Simulation summary

| compound | symmetry | system | theory | remark | result |
|---|---|---|---|---|---|
| β-Ga₂O₃ | - | point defect Pd_Ga, on the Ga site with 6 O neighbours at a mean 2.00 Å, net spin 1 μB at charge 0 and 2 μB at charge -1 | HSE06 hybrid DFT | the host also self-traps holes; from an extrapolated curve; such barriers missed their lab check, and real ones can be far lower | ΔE_b for hole capture, q = -1 (classical, from potential energy curves along the configuration coordinate) 0.84 eV |
| monoclinic HfO₂ | P2₁/c, No. 14 | V_O–Ba_Hf pair, on the O site with 3 Hf neighbours at a mean 2.08 Å, net spin 1 μB at charge +1 and 0 μB at charge 0 | DD-r²SCAN | one charge is never the lowest (negative U); the host also self-traps holes; from an extrapolated curve; such barriers missed their lab check, and real ones can be far lower | ΔE_b for hole capture, q = 0 (classical, from potential energy curves along the configuration coordinate) 0.00 eV; nonradiative hole capture barrier in the Marcus approximation, charge state 0 before capture 0.00 eV |
| monoclinic ZrO₂ | P2₁/c, No. 14 | point defect Tc_Zr, net spin 1 μB at charge +2 and 2 μB at charge +1 | r2SCAN meta-GGA | the host also self-traps holes; such barriers missed their lab check, and real ones can be far lower | ΔE_b for hole capture, q = +1 (classical, from potential energy curves along the configuration coordinate) 0.00 eV; nonradiative hole capture barrier in the Marcus approximation, charge state +1 before capture 0.00 eV |
| alpha-Ge | - | C_Ge–Bi_Ge pair, net spin 0 μB at charge +1 and 1 μB at charge 0 | HSE06 hybrid DFT | from an extrapolated curve; such barriers missed their lab check, and real ones can be far lower | classical electron capture barrier at charge +1 from the configuration coordinate diagram 0.06 eV; non-radiative electron-capture barrier by Marcus theory, starting from charge state +1 0.01 eV; ΔE_b for hole capture, q = 0 (classical, from potential energy curves along the configuration coordinate) 0.01 eV; nonradiative hole capture barrier in the Marcus approximation, charge state 0 before capture 0.04 eV |
| 3C-SiC | F4̄3m, No. 216 | point defect Mo_Si, net spin 0 μB at charge +2 and 1 μB at charge +1 | DD-r²SCAN | from an extrapolated curve; such barriers missed their lab check, and real ones can be far lower | classical electron capture barrier at charge +2 from the configuration coordinate diagram 1.81 eV |
| zincblende GaAs | F4̄3m, No. 216 | V_Ga–S_As pair, net spin 1 μB at charge -1 and 0 μB at charge -2 | r2SCAN meta-GGA | from an extrapolated curve; such barriers missed their lab check, and real ones can be far lower | ΔE_b for hole capture, q = -2 (classical, from potential energy curves along the configuration coordinate) 0.28 eV |